First-principles data

Compound & Symmetry & Case & Theory & Result & experiment \\
\hline
Cd$_3$Hg$_3$S$_4$Se$_2$ & P1 & 1/1 SL & HSE06 & lowest photon energy hν with α ≥ 10 μm⁻¹ 2.310 eV; R at 589 nm 21.97 %; n(589 nm) 2.700; absorption index k at 589 nm 0.390; n(193 nm) 2.776; absorption index k at 193 nm 1.577 & - \\
SrCdBiH & P4/nmm & - & mTASK & lowest photon energy hν with α ≥ 10 μm⁻¹ 2.455 eV; R at 589 nm 32.33 %; absorption index k at 589 nm 0.096; n(193 nm) 0.866; absorption index k at 193 nm 1.886 & - \\
cubic perovskite YAlO3 & Pm-3m & - & r2SCAN & lowest photon energy hν with α ≥ 10 μm⁻¹ 5.245 eV; R at 589 nm 12.42 %; n(589 nm) 2.088; absorption index k at 589 nm 0.000; n(193 nm) 2.694; absorption index k at 193 nm 1.275 & YAlO3 (Pnma): refractive index 1.938 (at 589 nm) \\
rutile GeO2 & P42/mnm & - & SCAN & lowest photon energy hν with α ≥ 10 μm⁻¹ 4.903 eV; R at 589 nm 11.51 %; n(589 nm) 2.027; absorption index k at 589 nm 0.000; n(193 nm) 2.271; absorption index k at 193 nm 0.284 & refractive index 2.05 (tetragonal, rutile) \\
SrMgPF & P4/nmm & - & mBEEF & lowest photon energy hν with α ≥ 10 μm⁻¹ 3.803 eV; R at 589 nm 17.56 %; n(589 nm) 2.443; absorption index k at 589 nm 0.000; n(193 nm) 1.280; absorption index k at 193 nm 2.380 & - \\
cubic calcium titanium trioxide & - & - & r2SCAN & lowest photon energy hν with α ≥ 10 μm⁻¹ 3.187 eV; R at 589 nm 18.47 %; n(589 nm) 2.507; absorption index k at 589 nm 0.000; n(193 nm) 1.867 & CaTiO3 (perovskite, Pnma): refractive index 2.38 (at 589 nm, single value) \\
tetragonal Zn$_{2}$YLaAs$_{2}$O$_{2}$ & P4mm & (1,1) superlattice & r2SCAN+rVV10 & lowest photon energy hν with α ≥ 10 μm⁻¹ 2.667 eV; R at 589 nm 31.26 %; n(589 nm) 3.536; absorption index k at 589 nm 0.043; n(193 nm) 1.437; absorption index k at 193 nm 1.899 & - \\
Al2SbAs & Cmmm & 1 + 1 superlattice & HSE06 & lowest photon energy hν with α ≥ 10 μm⁻¹ 3.030 eV; R at 589 nm 27.63 %; n(589 nm) 3.215; absorption index k at 589 nm 0.052; n(193 nm) 1.505; absorption index k at 193 nm 2.807 & - \\
Mg$_3$ZnSe$_2$S$_2$ & Pm & 2/2 SL & PBEsol & lowest photon energy hν with α ≥ 10 μm⁻¹ 3.547 eV; R at 589 nm 18.63 %; n(589 nm) 2.519; absorption index k at 589 nm 0.001; n(193 nm) 2.184; absorption index k at 193 nm 1.540 & - \\
SiGe & P2$_1$ & 4/4 SL & PBEsol & lowest photon energy hν with α ≥ 10 μm⁻¹ 1.141 eV; R at 589 nm 63.61 %; n(589 nm) 6.515; absorption index k at 589 nm 3.891; n(193 nm) 0.708; absorption index k at 193 nm 2.632 & - \\
germanium disulphide & P4$_2$/nmc & - & LDA & lowest photon energy hν with α ≥ 10 μm⁻¹ 2.894 eV; R at 589 nm 26.73 %; n(589 nm) 3.121; absorption index k at 589 nm 0.236; n(193 nm) 1.954; absorption index k at 193 nm 2.099 & GeS2 (amorphous): refractive index 2.2 (at 589 nm) \\
Be8CoIrAl2 & P-4m2 & 1 + 1 superlattice & r2SCAN & lowest photon energy hν with α ≥ 10 μm⁻¹ 1.122 eV; R at 589 nm 48.26 %; n(589 nm) 4.548; absorption index k at 589 nm 2.092; n(193 nm) 1.938; absorption index k at 193 nm 2.740 & - \\
strontium metasilicate & Pm$\bar{3}$m & - & LDA & lowest photon energy hν with α ≥ 10 μm⁻¹ 6.895 eV; R at 589 nm 11.47 %; n(589 nm) 2.025; absorption index k at 589 nm 0.000; n(193 nm) 2.346; absorption index k at 193 nm 0.104 & SrSiO3 (monoclinic): refractive index 1.637 (at 589 nm, larger of two listed indices) \\
tetragonal scheelite BiVO4 & I41/a & - & MS0 & lowest photon energy hν with α ≥ 10 μm⁻¹ 2.517 eV; R at 589 nm 24.86 %; n(589 nm) 2.989; absorption index k at 589 nm 0.000; n(193 nm) 2.503; absorption index k at 193 nm 1.938 & BiVO4 (phase not stated): refractive index 2.45 (at 670 nm, mean index) \\
BaPbTi$_2$O$_6$ & P4mm & 2/2 SL & r2SCAN & lowest photon energy hν with α ≥ 10 μm⁻¹ 3.370 eV; R at 589 nm 20.81 %; n(589 nm) 2.678; absorption index k at 589 nm 0.000; n(193 nm) 2.233; absorption index k at 193 nm 1.360 & - \\
K$_2$Na$_2$PoTe & P4mm & 1/1 SL & PBEsol & lowest photon energy hν with α ≥ 10 μm⁻¹ 2.748 eV; R at 589 nm 20.27 %; n(589 nm) 2.619; absorption index k at 589 nm 0.203; n(193 nm) 0.972; absorption index k at 193 nm 1.612 & - \\
ZnCdC$_2$N$_4$ & R$\bar{3}$m & 1/1 SL & BEEF-vdW & lowest photon energy hν with α ≥ 10 μm⁻¹ 3.751 eV; R at 589 nm 15.82 %; n(589 nm) 2.321; absorption index k at 589 nm 0.000; n(193 nm) 2.080; absorption index k at 193 nm 1.059 & - \\
Ga$_2$Se$_2$S & I4$_1$md & - & r2SCAN & lowest photon energy hν with α ≥ 10 μm⁻¹ 3.424 eV; R at 589 nm 19.63 %; n(589 nm) 2.591; absorption index k at 589 nm 0.001; n(193 nm) 2.196; absorption index k at 193 nm 1.980 & - \\
AgCuCdSnSe$_2$S$_2$ & P$\bar{4}$ & 2/2 SL & revPBE0 & lowest photon energy hν with α ≥ 10 μm⁻¹ 1.843 eV; R at 589 nm 23.73 %; n(589 nm) 2.799; absorption index k at 589 nm 0.498; n(193 nm) 2.380; absorption index k at 193 nm 1.208 & - \\
Cu₄Ge₂TeSSe₄ & Cm, #8 & 1 + 1 superlattice & HSEsol & lowest photon energy hν with α ≥ 10 μm⁻¹ 1.422 eV; R at 589 nm 33.62 %; n(589 nm) 3.252; absorption index k at 589 nm 1.232; n(193 nm) 2.310; absorption index k at 193 nm 1.619 & - \\
SnGeSe$_4$ & P222$_1$ & 2/2 SL & HSE06 & lowest photon energy hν with α ≥ 10 μm⁻¹ 2.889 eV; R at 589 nm 22.90 %; n(589 nm) 2.835; absorption index k at 589 nm 0.000; n(193 nm) 1.866; absorption index k at 193 nm 1.782 & - \\
tetragonal perovskite barium metatitanate & - & - & DD-PBE0 & lowest photon energy hν with α ≥ 10 μm⁻¹ 4.183 eV; R at 589 nm 15.62 %; n(589 nm) 2.307; absorption index k at 589 nm 0.000; n(193 nm) 1.636; absorption index k at 193 nm 1.155 & refractive index 2.39 (single crystal, wavelength not explicitly stated) \\
LuKF₄ & #123 & - & r2SCAN & lowest photon energy hν with α ≥ 10 μm⁻¹ 8.370 eV; R at 589 nm 4.138 %; n(589 nm) 1.511; absorption index k at 589 nm 0.000; n(193 nm) 1.641; absorption index k at 193 nm 0.000 & - \\
SnSiO$_4$ & I4$_1$/a & - & PBEsol & lowest photon energy hν with α ≥ 10 μm⁻¹ 3.702 eV; R at 589 nm 15.15 %; n(589 nm) 2.274; absorption index k at 589 nm 0.026; n(193 nm) 2.156; absorption index k at 193 nm 0.497 & - \\